tetragonal AuAgIrLa2 (P4/nmm) / r2SCAN / principal EFG component Vzz at the Au site: -19.7 ×10²¹ V/m² / (Vxx − Vyy)/Vzz at the Au site: 0.00 / absolute value of the nuclear quadrupole coupling constant of gold: 260 MHz / highest ν_NQR(Au): 130 MHz
Hf5Fe4In (P4/mmm) / r²SCAN + SOC / In orbital moment for magnetization along the b axis: -0.006 μ_B
monoclinic Ba6As2P (P2_1/c) / r²SCAN+rVV10 / energy above the ground-state hull: 55 meV per atom / DOS at the Fermi level: 0.17 per eV per atom / band-structure Sommerfeld coefficient γ_band: 3.69 mJ/(mol K²)
amorphous Ti0.9B0.1O1.95 on 4H-SiC / r2SCAN (remark: a learned potential made the glass) / density of the dielectric: 2.812 g cm⁻³ / ε_inf (insulator): 3.910